Simulation summary

| Formula | Case | Method | Remark | Ga 2p core-level binding energy shift relative to the Ga average in the defect-free film [eV] |
|---|---|---|---|---|
| InGaZnO4 (amorphous, quench rate = 270 K/ps) | Ga atom (neighbours O at 1.87, 1.88 and 1.91 Å; H at 1.52 Å; nearest metal Ga at 2.89 Å; 1.52 Å from the defect) at interstitial H (charge -1; as H on metal; nearest metals Ga at 1.5 Å, Zn at 2.5 Å, In at 2.6 Å, Zn at 2.9 Å and In at 3.3 Å) | HSE06 ΔSCF on r2SCAN geometries | not checked against measurements; a learned potential made the glass; usually not the lowest form at this charge; without the cell's charged background, about 0.2 eV higher per unit of positive charge | -0.20 |